HgV4O10 (C2/m) by HSE06 => calculated single-spin-channel band gap 3.04 eV
WMoCo2P4 (P-6m2) by HSE06 => calculated band gap with SOC 0.00 eV
Sr₄AuBi₂Sb₂ (C2/m, no. 12) by r²SCAN+rVV10 => volume per atom 34.8 Å^3/atom
wadeite-type K₂Si₄O₉ by r2SCAN => elastic constant C11 182 GPa, elastic constant C12 29.7 GPa, elastic constant C13 58.1 GPa, elastic constant C33 285 GPa, elastic constant C44 46.6 GPa
Mn₃(P₂O₇)₂ (P1̄, no. 2) by r²SCAN+U shifted to the HSE06 gap => n(0) 2.47, electronic dielectric constant 6.08, index of refraction n for 589 nm light 1.76, optical birefringence (λ → ∞) 1.727, birefringence value (Δn) at λ = 589 nm 0.622, energy at which direct absorption first reaches 1 per micrometre 0.66 eV
MgAuGa2 (Cmcm) by r2SCAN => shear modulus G 28.1 GPa, modulus of elasticity 76.0 GPa, Poisson's ratio ν 0.35, D_calc 8.36 g/cm3, bulk modulus of elasticity 85.4 GPa, universal anisotropy index A^U 2.4
ZnCm₂TiO₆ (P2₁/c, no. 14) by r²SCAN shifted to the HSE06 gap => energy at which direct absorption first reaches 1 per micrometre 4.64 eV, calculated onset energy in excess of the band gap Eg 0.01 eV, energy at which direct absorption first reaches 10 per micrometre 4.77 eV, α_direct at λ = 589 nm 0.00 per μm, ideal solar conversion efficiency of a 0.5 micron thick PV cell without phonon-assisted absorption 0.0 %
Rb₃KCaCl₆ (R3̄c, no. 167) by r²SCAN+rVV10 => density of states effective mass for electrons 0.45 m_0, effective density of states in the conduction band at room temperature 7.5e+18 cm^-3, spacing of the two lowest CBs 0.98 eV, hole effective mass 18 m_0, m*_DOS,h 20 m_0, VB effective density of states at room temperature 2.3e+21 cm^-3
EuAl₂Se₂S₂ (Cccm, no. 66) by r²SCAN+rVV10 => net magnetic moment μ 1.00 Bohr magnetons per atom
C₇H₁₂INO (P1̄, no. 2) by r²SCAN+rVV10 shifted to the HSE06 gap => n(0) 1.73, electronic dielectric constant 3.01, index of refraction n for 589 nm light 1.76, optical birefringence (λ → ∞) 0.126, birefringence value (Δn) at λ = 589 nm 0.143, νd 37
ScMg₂Zn (Cmcm, no. 63) by r2SCAN => Sc 3d partial density of states at the Fermi level per eV per Sc atom 1.37, Zn 3d partial density of states at the Fermi level per eV per Zn atom 0.010
Au₄GaSn₂Sb (P2/m, no. 10) by r2SCAN => electric field gradient (EFG) Vzz at gallium nuclei -3.68 ×10²¹ V/m², η of the EFG at Ga 0.54, modulus of the gallium nuclear quadrupole coupling e²Qq/h 15.2 MHz, maximum gallium nuclear quadrupole resonance (NQR) frequency 7.98 MHz, electric field gradient (EFG) Vzz at antimony nuclei 4.43 ×10²¹ V/m², η of the EFG at Sb 0.65
Y2TaC2 (C2/c) by r2SCAN => elastic constant C11 288 GPa, elastic constant C12 58.9 GPa, elastic constant C13 69.4 GPa, elastic constant C22 194 GPa, elastic constant C23 57.2 GPa, elastic constant C33 284 GPa
AgPtF₄ (I4/mcm, no. 140) by r2SCAN => first-neighbor distance r(Pt–F) 1.96 Å, first-neighbor distance r(Ag–F) 2.49 Å
SrPd₂Ga₅ (Immm, no. 71) by r2SCAN => elastic constant C44 36.2 GPa, elastic constant C55 32.6 GPa, elastic constant C66 43.2 GPa
Rb₂KCaBr₅ (Immm, no. 71) by r²SCAN+rVV10 => first-neighbor distance r(Ca–Br) 2.72 Å, first-neighbor distance r(Rb–Br) 3.36 Å, first-neighbor distance r(K–Br) 3.92 Å
LiAgNpCl₆ (P3̄1c, no. 163) by r²SCAN+U => average net Bader charge per Li atom 0.92 e, average net Bader charge per Ag atom 0.69 e, average net Bader charge per Np atom 2.35 e, average net Bader charge per Cl atom -0.66 e
K3TbGe3O8(OH)2 (Pnma) by r2SCAN => average net Bader charge per K atom 0.88 e, average net Bader charge per Tb atom 2.27 e, average net Bader charge per Ge atom 2.43 e, average net Bader charge per O atom -1.35 e, average net Bader charge per H atom 0.62 e
K₂MgNp₂Se₆ (C2/m, no. 12) by r²SCAN+rVV10 => hole mass along the a-axis 2.7 m_0, hole eff. mass (b direction) 2.7 m_0
CsPbVO4 (P21/m) by r2SCAN => ΔHf -2.21 eV/atom
Na₄Ac₃PuS₈ (R3̄m, no. 166) by HSE06 => calculated VBM–CBM gap 2.75 eV
NbPCl₁₀ (P1̄, no. 2) by r²SCAN+rVV10 => pressure coefficient of the band gap dE_g/dP -46.9 meV/GPa, calculated band gap volume deformation potential 0.57 eV, calculated dE_g^dir/d ln V 0.57 eV, bulk modulus of elasticity 12.2 GPa
Hf2PdZn2 (P4/mbm) by r2SCAN => ΔHf -0.39 eV/atom
Na₂CaUSe₄ (P2/m, no. 10) by r²SCAN+rVV10 => net magnetic moment μ 0.00 Bohr magnetons per atom